First-principles data

- F/Si(100) at a coverage of 13.5 atoms/nm² (starting from the clean p(2×2) buckled-dimer surface), one impact of a neutral 25 eV Ar atom, incident along the normal, aimed at a point 0.1 Å from the middle of the widest gap between the top atoms, on a line that passes 1.44 Å from F 0.5 Å below the top and 0.89 Å from Si 3.5 Å below the top, slab at 0 K, depths below the host's highest atom, negative above it: r2SCAN molecular dynamics (remark: one trajectory, not a mean) potential energy gain after 672.5 fs 8.08 eV